First-principles data

When gaseous TiCpBr2⁻ (anion of: dibromo(cyclopentadienyl)titanium) is calculated with ωB97M-V//ωB97X-D3(BJ), the ground-state multiplicity is 3.